First-principles data

- monoclinic Ni3Sn2Sb2 (No. 12), +2% isotropic strain within the (001) plane: r²SCAN density of states N(E) averaged over approximately E_F ± 0.2 eV 0.416 states/eV per atom, elastic strain energy 7.360 meV per atom, direction-averaged in-plane stress σ_ip (positive for tension) 3.143 GPa
- Sn3N4 (I-43d): GGA-PBE calculated bandgap energy 0.34 eV [experiment: Sn3N4 (γ, spinel, Fd-3m): band gap 1.55 eV]